r2SCAN+rVV10 predicts that O adatom on free-standing monolayer SnO (remark: such values missed their lab check) has a (+2/0) thermodynamic transition level above the valence band edge of 0.17 eV, a (+2/0) thermodynamic transition level below the conduction band edge of 3.25 eV, an ε(+2/0) vs. vacuum of -5.69 eV, a (0/-2) thermodynamic transition level above the valence band edge of 2.29 eV, a (0/-2) thermodynamic transition level below the conduction band edge of 1.13 eV and an ε(0/-2) vs. vacuum of -3.56 eV.